DFT results

At the r2SCAN+rVV10 level, Ba2ZnBi2 (Ibam, no. 72) shows a Bi rms displacement from equilibrium along a, ⟨u_a²⟩^(1/2), at 298 K of 0.116 Å, an rms vibrational amplitude of Bi in the b direction at 298 K of 0.113 Å and a √⟨u_c²⟩ of Bi at 298 K of 0.109 Å.

According to r²SCAN, NaLi3GeO4 (I4_1/a, no. 88) has a √⟨u_c²⟩ of Na at 298 K of 0.158 Å, a Na RMS displacement ⊥ c at 298 K of 0.126 Å, a √⟨u_c²⟩ of Li at 298 K of 0.103 Å, a Li RMS displacement ⊥ c at 298 K of 0.115 Å, a √⟨u_c²⟩ of Ge at 298 K of 0.074 Å and a Ge RMS displacement ⊥ c at 298 K of 0.074 Å.

According to r2SCAN+rVV10, AgSbP2S6 (P-1, no. 2) has an Ag rms displacement from equilibrium along a, ⟨u_a²⟩^(1/2), at 298 K of 0.149 Å, an rms vibrational amplitude of Ag in the b direction at 298 K of 0.184 Å, a √⟨u_c²⟩ of Ag at 298 K of 0.328 Å, a Sb rms displacement from equilibrium along a, ⟨u_a²⟩^(1/2), at 298 K of 0.116 Å, an rms vibrational amplitude of Sb in the b direction at 298 K of 0.130 Å and a √⟨u_c²⟩ of Sb at 298 K of 0.141 Å.

According to r²SCAN, Ta4Fe4Si7 (I4/mmm) has a √⟨u_c²⟩ of Ta at 298 K of 0.054 Å, a Ta RMS displacement ⊥ c at 298 K of 0.056 Å, a √⟨u_c²⟩ of Fe at 298 K of 0.054 Å, a Fe RMS displacement ⊥ c at 298 K of 0.056 Å, a √⟨u_c²⟩ of Si at 298 K of 0.071 Å and a Si RMS displacement ⊥ c at 298 K of 0.061 Å.